{"compound": "NaIrS₂", "space_group": "P3̄m1", "method": "LDA", "frequency of the lowest Γ-point optical mode (negative values denote imaginary frequencies) [cm-1]": 122.5}